DFT results

- Ag impurity at the bcc-Mo Σ19(116)[1-10] STGB, one impurity atom per 0.61 nm²: DFT-r2SCAN (remark: only its sign was checked against measurements) Rice-Wang change in the work of separation per solute atom (negative if embrittling) (solute at its most stable site on either fracture surface) -1.40 eV, change in the work of separation per area (solute at its most stable site on either fracture surface) -0.37 J/m²
- unsupported ultrathin film of rutile-phase SnO2 (P42/mnm) consisting of 6 cation planes parallel to (100), 2×1 cell, with 1 × (O replaced by 2 Cl) on each face per 30 Å² cell: r2SCAN+rVV10 (remark: not checked against measurements) change from the bulk in the spacing between cation layers 1 and 2 (counted from the surface, mean of both faces) 0.7 %, change from the bulk in the spacing between cation layers 2 and 3 (counted from the surface, mean of both faces) 0.4 %, change from the bulk in the spacing between cation layers 3 and 4 (counted from the surface, mean of both faces) 0.2 %
- MoNi3 (Pmmn), (001) top surface, current along [100], single crystal, fully diffuse surfaces, setting with a < b: r2SCAN + a Boltzmann size-effect model (remark: not checked against measurements; its bulk resistivity comes from a calculation that missed its lab check) square-wire resistivity at 295 K (5 nm wide) 97.9 μΩ cm, square-wire resistivity at 295 K (10 nm wide) 69.3 μΩ cm, square-wire resistivity at 295 K (20 nm wide) 55.7 μΩ cm
- a-Al2O3 functionalized with OH at 7.2 groups/nm², Cl atom (bonded to Al of the surface) of reacted SiHCl3 (split into Cl2H2OSi (with OH from the slab, with no bond to the surface) and Cl (on Al)), surface concentration Γ = 0.90 nm⁻²: r2SCAN ΔSCF on r2SCAN+rVV10 geometries (remark: its lab check passed, but had no case like this; one small patch, and a learned potential made the glass; the surface is metastable, as it has a lower form; other products may be lower) core-level Cl 2p3/2 binding energy (from the vacuum level of the adsorbate-free surface, calibrated to one measured line) 203.41 eV
- dissociation step *SiCl(CH3)2 → *SiClCH3 + *CH3 on the (111) facet of Ir: optB88-vdW//rev-vdW-DF2 (remark: not checked against measurements) reaction energy (each species adsorbed separately) -0.23 eV
- isolated neutral La–Ta atom pair, lowest-energy state found, with respect to the isolated atoms: scalar-relativistic LDA (remark: not checked against measurements) interaction energy (0.9 Å apart) 475.0 eV, interaction energy (1 Å apart) 296.1 eV
- Ca and Hf co-doped wurtzite Al0.75Sc0.25N (8.33% and 8.33% of cation sites, respectively), unstressed, disorder represented by a single Al28Sc12Hf4Ca4N48 quasirandom cell: DFT-HSE06 (remark: this method missed its lab check) calculated band gap (counting any defect levels) 3.36 eV
- β-gallium oxide, carbon substituting for oxygen, 4i Wyckoff site, 3 Ga neighbours, mean distance 1.87 Å: DFT-HSE06 (remark: a further charge may be stable) highest stable charge 4 e, lowest stable charge -1 e